Computed values

formula  space group  theory  result
ZnFe  Pmma  r²SCAN+SOC  orbital moments (spins along b, Fe) 0.059 μB; orbital moments (spins along c, Fe) 0.051 μB
Cu2PtIr  R-3m  r²SCAN+SOC  orbital moments (spins along c, Ir) 0.009 μB; orbital moments (spins along c, Pt) 0.008 μB; orbital moments (spins along a, Ir) 0.109 μB
FeGe  Pnma  r²SCAN+SOC  orbital moments (spins along b, Fe) 0.073 μB; orbital moments (spins along c, Fe) 0.065 μB
Ni8MnSc3  R3m  r²SCAN+SOC  orbital moments (spins along c, Mn) 0.012 μB; orbital moments (spins along a, Mn) 0.012 μB
CuNi  C2/m  r²SCAN+SOC  orbital moments (spins along [301], Ni) 0.037 μB
SrYNi10  Pmmm  r²SCAN+SOC  orbital moments (spins along a, Y) -0.005 μB; orbital moments (spins along b, Y) -0.004 μB
Co6Fe  C2/m  r²SCAN+SOC  orbital moments (spins along b, Fe) 0.051 μB; orbital moments (spins along [3 0 −2], Fe) 0.051 μB
TiBr2  P-3m1  r²SCAN+SOC  orbital moments (spins along [0.50 1 −0.24], Ti) -0.022 μB
RuLiF6  R-3  r²SCAN+SOC  orbital moments (spins along [0.01 0.13 1], Ru) -0.030 μB; orbital moments (spins along [0.01 0.13 1], F) 0.004 μB; orbital moments (spins along [0.37 1 −0.01], Ru) -0.030 μB; orbital moments (spins along [0.37 1 −0.01], F) 0.004 μB
Y2ScVO6  R3  r²SCAN+SOC  orbital moments (spins along [0.07 0.03 1], V) -0.024 μB
Al6CuMn5  Cmmm  r²SCAN+SOC  orbital moments (spins along c, Cu) 0.004 μB
AlFeMn  P4/nmm  r²SCAN+SOC  orbital moments (spins along c, Mn) 0.009 μB; orbital moments (spins along c, Fe) 0.056 μB; orbital moments (spins along c, Al) -0.001 μB; orbital moments (spins along a, Mn) 0.017 μB; orbital moments (spins along a, Fe) 0.057 μB; orbital moments (spins along a, Al) -0.002 μB
Cu2Pt3Rh  P4/mmm  r²SCAN+SOC  orbital moments (spins along c, Rh) 0.050 μB; orbital moments (spins along c, Cu) -0.007 μB; orbital moments (spins along [110], Rh) 0.020 μB; orbital moments (spins along [110], Cu) -0.008 μB
Co9ZrLa2  R-3m  r²SCAN+SOC  orbital moments (spins along c, La) -0.014 μB; orbital moments (spins along c, Zr) -0.032 μB; orbital moments (spins along a, La) -0.017 μB; orbital moments (spins along a, Zr) -0.027 μB
Pt8FeV2  C2/m  r²SCAN+SOC  orbital moments (spins along [3 0 −1], V) 0.068 μB; orbital moments (spins along [3 0 −1], Fe) 0.084 μB; orbital moments (spins along b, Fe) 0.078 μB
NbMoCo6  Pmm2  r²SCAN+SOC  orbital moments (spins along a, Mo) 0.002 μB; orbital moments (spins along b, Mo) 0.001 μB
Al5PdFeSr  Imm2  r²SCAN+SOC  orbital moments (spins along c, Fe) 0.066 μB; orbital moments (spins along a, Fe) 0.066 μB
Rh2FeTi  P4/mmm  r²SCAN+SOC  orbital moments (spins along c, Fe) 0.055 μB; orbital moments (spins along a, Fe) 0.058 μB
Mn4CrV3  P4/mmm  r²SCAN+SOC  orbital moments (spins along c, Cr) -0.014 μB; orbital moments (spins along a, Cr) -0.015 μB
MnFe2Zn6  C2/m  r²SCAN+SOC  orbital moments (spins along [0.87 0 1], Mn) 0.013 μB; orbital moments (spins along [0.87 0 1], Fe) 0.050 μB; orbital moments (spins along b, Mn) 0.012 μB; orbital moments (spins along b, Fe) 0.052 μB
LaMnCo2  Pmmn  r²SCAN+SOC  orbital moments (spins along a, La) -0.027 μB; orbital moments (spins along a, Mn) 0.000 μB; orbital moments (spins along c, La) -0.012 μB; orbital moments (spins along c, Mn) 0.026 μB
CrCuO2  C2/m  r²SCAN+SOC  orbital moments (spins along [0.39 0 1], Cr) -0.022 μB
VMn2Te4  C2/m  r²SCAN+SOC  orbital moments (spins along [1 0 0.14], Mn) 0.035 μB; orbital moments (spins along [1 0 0.14], V) -0.052 μB; orbital moments (spins along [0.21 0 1], Mn) 0.041 μB; orbital moments (spins along [0.21 0 1], V) 0.003 μB
YFe2Ge2  I4/mmm  r²SCAN+SOC  orbital moments (spins along c, Fe) 0.068 μB; orbital moments (spins along a, Fe) 0.070 μB